Computed values

Task: estimate the ωB97M-V//ωB97X-D3(BJ) result for gaseous MgF2 (name: magnesium difluoride).
Answer: F 2p character of the orbital vacated on vertical ionization 99 % and RMS radius of the orbital vacated by vertical ionization 1.9 Å

Q: What does ωB97M-V//ωB97X-D3(BJ) give for gaseous BF3 (name: boron trifluoride)?
A: The F 2p character of the orbital vacated on vertical ionization is 100 % and the RMS radius of the orbital vacated by vertical ionization is 1.5 Å.